Simulation summary

Calculations on an ordered alloy with Te on 1 of 16 Ru sites in Ru [P63/mmc] (neutral Ru15Te cell of symmetry P-6m2, in tension along [0001], other stresses relaxed) with DFT (r2SCAN) (remark: run without spin, though a magnetic state lies lower at the highest stress) yield a transverse strain ε_[21̄1̄0] under an applied tensile strain of 1% of -0.2 %, a transverse strain ε_[21̄1̄0] under an applied tensile strain of 2.5% of -0.6 %, a transverse strain ε_[21̄1̄0] under an applied tensile strain of 5% of -1.0 %, a transverse strain ε_[21̄1̄0] under an applied tensile strain of 7.5% of -1.5 %, a transverse strain ε_[21̄1̄0] under an applied tensile strain of 8.8% of -1.6 % and a transverse strain ε_[21̄1̄0] under an applied tensile strain of 10% of -1.8 %. With DFT (r2SCAN), we obtain for an ordered alloy with Ga on 1 of 16 Ge sites in Ge [Fd-3m] (neutral Ge15Ga cell of symmetry R3m, in tension along [111], other stresses relaxed) a transverse strain perpendicular to the loading direction and to [11̄0] at 1% tensile strain of -0.3 %, a transverse strain perpendicular to the loading direction and to [11̄0] at 2.5% tensile strain of -0.5 %, a transverse strain perpendicular to the loading direction and to [11̄0] at 5% tensile strain of -0.9 %, a transverse strain perpendicular to the loading direction and to [11̄0] at 7.5% tensile strain of -1.2 %, a transverse strain perpendicular to the loading direction and to [11̄0] at 10% tensile strain of -1.4 % and a transverse strain perpendicular to the loading direction and to [11̄0] at 12.5% tensile strain of -1.5 %. With DFT (r2SCAN), we obtain for Rh₂Si (rhodium silicide) [Pnma] (Co2Si-type structure, axes b < a < c, in tension along [100], other stresses relaxed) a transverse strain ε_[010] under an applied tensile strain of 1% of -0.3 %, a transverse strain ε_[010] under an applied tensile strain of 2.5% of -0.6 %, a transverse strain ε_[010] under an applied tensile strain of 5% of -1.3 %, a transverse strain ε_[010] under an applied tensile strain of 7.5% of -2.1 %, a transverse strain ε_[010] under an applied tensile strain of 10% of -2.9 % and a transverse strain ε_[010] under an applied tensile strain of 12.5% of -3.8 %. With DFT (r2SCAN), we obtain for an ordered alloy with Pd substituting for 1 of 16 Mo atoms in Mo [Im3̄m] (neutral Mo15Pd cell of symmetry Pm-3m, in tension along [100], other stresses relaxed) a transverse strain ε_[010] under an applied tensile strain of 1% of -0.3 %, a transverse strain ε_[010] under an applied tensile strain of 2.5% of -0.7 %, a transverse strain ε_[010] under an applied tensile strain of 5% of -1.4 %, a transverse strain ε_[010] under an applied tensile strain of 7.5% of -2.1 %, a transverse strain ε_[010] under an applied tensile strain of 10% of -2.9 % and a transverse strain ε_[010] under an applied tensile strain of 11.2% of -3.3 %. Calculations on an ordered alloy with Mg substituting for 1 of 8 In atoms in InP (indium phosphide) [F4̄3m] (neutral In7MgP8 cell of symmetry F-43m, in tension along [111], other stresses relaxed) with DFT (r2SCAN) yield a transverse strain ε_[11̄0] under an applied tensile strain of 1% of -0.3 %, a transverse strain ε_[11̄0] under an applied tensile strain of 2.5% of -0.7 %, a transverse strain ε_[11̄0] under an applied tensile strain of 5% of -1.3 %, a transverse strain ε_[11̄0] under an applied tensile strain of 7.5% of -1.9 %, a transverse strain ε_[11̄0] under an applied tensile strain of 10% of -2.3 % and a transverse strain ε_[11̄0] under an applied tensile strain of 12.5% of -2.5 %. With DFT (r2SCAN), we obtain for Si₃N₄ [P31c] (α-Si3N4-type structure, in tension along [0001], other stresses relaxed) a transverse strain ε_[11̄00] under an applied tensile strain of 15% of -3.2 %, a transverse strain ε_[11̄00] under an applied tensile strain of 17.5% of -3.7 %, a transverse strain ε_[11̄00] under an applied tensile strain of 20% of -4.2 %, a transverse strain ε_[11̄00] under an applied tensile strain of 22.5% of -4.8 %, a transverse strain ε_[11̄00] under an applied tensile strain of 25% of -5.3 % and a transverse strain ε_[11̄00] under an applied tensile strain of 27.5% of -5.9 %. Calculations on PtAl₂ intermetallic [Fm3̄m] (fluorite-type structure, under a constant hydrostatic pressure of 8 GPa, in tension along [111], other stresses relaxed, stress and strain counted from the hydrostatic state) with DFT (r2SCAN) (remark: past the first instability in r2SCAN) yield a transverse strain perpendicular to the loading direction and to [11̄0] at 22.5% tensile strain of -7.8 %, a transverse strain perpendicular to the loading direction and to [11̄0] at 25% tensile strain of -8.3 %, a transverse strain perpendicular to the loading direction and to [11̄0] at 27.5% tensile strain of -8.8 %, a transverse strain perpendicular to the loading direction and to [11̄0] at 30% tensile strain of -9.3 %, a transverse strain perpendicular to the loading direction and to [11̄0] at 32.5% tensile strain of -9.7 % and a transverse strain perpendicular to the loading direction and to [11̄0] at 35% tensile strain of -10.2 %. Calculations on TiO₂ (titanium oxide) [I4₁/amd] (anatase structure, in tension along [001], other stresses relaxed) with DFT (r2SCAN) (remark: past the first instability in r2SCAN) yield a transverse strain ε_[100] under an applied tensile strain of 17.5% of -5.1 %, a transverse strain ε_[100] under an applied tensile strain of 20% of -5.7 %, a transverse strain ε_[100] under an applied tensile strain of 22.5% of -6.3 % and a transverse strain ε_[100] under an applied tensile strain of 25% of -6.9 %. With DFT (r2SCAN), we obtain for BaTiO₃ (barium titanium oxide) [P4mm] (tetragonal perovskite structure, in tension along [111], other stresses relaxed) (remark: in r2SCAN the structure is unstable, or nearly so, even before it's strained) a transverse strain ε_[11̄0] under an applied tensile strain of 8.1% of 1.1 %. With DFT (r2SCAN), we obtain for an ordered alloy with Mo substituting for 1 of 8 Ti atoms in TiN (titanium nitride) [Fm3̄m] (neutral Ti7MoN8 cell of symmetry Fm-3m, in tension along [100], other stresses relaxed) a transverse strain perpendicular to the loading direction and to [010] at 1% tensile strain of -0.2 %, a transverse strain perpendicular to the loading direction and to [010] at 2.5% tensile strain of -0.4 %, a transverse strain perpendicular to the loading direction and to [010] at 5% tensile strain of -0.8 %, a transverse strain perpendicular to the loading direction and to [010] at 7.5% tensile strain of -1.1 %, a transverse strain perpendicular to the loading direction and to [010] at 10% tensile strain of -1.5 % and a transverse strain perpendicular to the loading direction and to [010] at 12.5% tensile strain of -1.8 %. With DFT (r2SCAN), we obtain for ZrO2 [Pca21] (polar orthorhombic structure, axes b < c < a, in tension along [001], other stresses relaxed) a transverse strain perpendicular to the loading direction and to [100] at 8.8% tensile strain of -3.4 % and a transverse strain perpendicular to the loading direction and to [100] at 10% tensile strain of -5.0 %. With DFT (r2SCAN), we obtain for MgF2 [P42/mnm] (rutile-type structure, in tension along [001], other stresses relaxed) (remark: past the first instability in r2SCAN) a transverse strain ε_[100] under an applied tensile strain of 20% of -4.4 %, a transverse strain ε_[100] under an applied tensile strain of 22.5% of -4.8 %, a transverse strain ε_[100] under an applied tensile strain of 25% of -5.1 %, a transverse strain ε_[100] under an applied tensile strain of 27.5% of -5.4 %, a transverse strain ε_[100] under an applied tensile strain of 30% of -5.7 % and a transverse strain ε_[100] under an applied tensile strain of 32.5% of -5.9 %. With DFT (r2SCAN), we obtain for AlAs (aluminum arsenide) [F4̄3m] (in compression along [110], other stresses relaxed) a transverse strain perpendicular to the loading direction and to [001] at 12% compressive strain of 0.3 %. With DFT (r2SCAN), we obtain for Al₃Sc intermetallic [Pm3̄m] (L12 structure, in compression along [110], other stresses relaxed) a transverse strain perpendicular to the loading direction and to [001] at 12% compressive strain of 1.9 %, a transverse strain perpendicular to the loading direction and to [001] at 14% compressive strain of 2.5 % and a transverse strain perpendicular to the loading direction and to [001] at 16% compressive strain of 2.7 %. Calculations on NaCl (sodium chloride) [Fm3̄m] (in tension along [100], other stresses relaxed) with DFT (r2SCAN) (remark: past the first instability in r2SCAN) yield a transverse strain ε_[010] under an applied tensile strain of 10.6% of -1.3 %, a transverse strain ε_[010] under an applied tensile strain of 11.2% of -1.4 %, a transverse strain ε_[010] under an applied tensile strain of 11.9% of -1.5 %, a transverse strain ε_[010] under an applied tensile strain of 12.5% of -1.5 %, a transverse strain ε_[010] under an applied tensile strain of 13.1% of -1.6 % and a transverse strain ε_[010] under an applied tensile strain of 13.8% of -1.6 %. With DFT (r2SCAN), we obtain for ZnTe (zinc telluride) [F4̄3m] (in tension along [100], other stresses relaxed) (remark: past the first instability in r2SCAN) a transverse strain ε_[010] under an applied tensile strain of 45% of -8.4 % and a transverse strain ε_[010] under an applied tensile strain of 47.5% of -9.5 %.